Simulation summary

Within DFT-HSE06, neutral Mo on the W site (next to 6 Te) in ordered W0.75Mo0.25S1.5Te0.5 (P-6m2) (36-atom cell) is found to have a calculated HOMO-LUMO gap of 0.063 eV.
The (110) surface of AgBO2 (I-42d) (8.2 Å film) was studied in TASK, where its ionization potential (IP) equals 5.52 eV.
A (10-10) film of La2Pd6Al (about 10 Å thick (on the ordered crystal's own axes), with Lu for the outermost La) was studied in DFT (LDA), where its mean density of states in a window of roughly ±0.2 eV centred on EF equals 0.381 states/eV per atom.
Within OFR2, a neutral Se vacancy (site 3 of 3) in SrAg2SiSSe3 (P1) (32-atom cell, from the pure elements) (remark: doubtful: it includes the strain energy of another functional's geometry) is found to have an E_form of 2.13 eV.